DFT results

Crystal & Symmetry & System & Functional & Computed widest band gap in the vicinity of the Fermi level [eV] \\
\hline
HfWO5 & C2/m & neutral Hf interstitial, 28-atom cell & PBE0 & 2.719 \\